Calculated properties

crystal; system; method; remark; result
Ti(CH3CH(CH3)O)2(NH3) adsorbed on N/Ti-terminated TiN(100); -; RPBE//rev-vdW-DF2; the same calculation in rev-vdW-DF2 missed its lab check; energy of formation from Ti(s), CH4(g), H2O(g), NH3(g) and H2(g) 3.12 eV
gas-phase reaction Mo(MeCp)(CO)2(NO) + SiH(NH2)3 → MoH(CO)2(NO) + Si(NH2)3(cyclo[C(CH3)CHCHCHCH]); "second reactant: a molecular model of a hydride on nitride; surface modeled: silicon nitride"; ωB97M-V//ωB97X-D3(BJ); "not checked against measurements; the saddle lies below the separated products; another of the model's groups binds in the highest saddle, which may lie too low"; activation enthalpy ΔH‡ at 298 K for the singlet pathway from isolated reactants 153.5 kJ/mol